Calculated properties

[HSE06] trigonal Ge2Te3 (P-31m, #162), ultrathin sheet, layer count 4: computed bandgap energy = 0.00 eV
[HSE06] tetragonal Co2PdSi2 (P4/mbm, #127): computed bandgap energy = 0.00 eV
[HSE06] orthorhombic Sr2Ca2MgZn3 (Fmmm, #69): computed bandgap energy = 0.00 eV
[PBEsol] monoclinic Zr4ZnIn (C2/m, #12), (110) slab, 3.6 Å thick layer: computed bandgap energy = 0.00 eV